Calculations on CdPb3SeTe3 [Cm] (+2% equibiaxial strain in (001)) with DFT-PBEsol yield an electron effective mass m* of 0.17 m_0.

Calculations on SnCd2GeP4 [Ama2] with MACE-MPA-0 (machine-learned potential) yield a bulk modulus K of 56 GPa.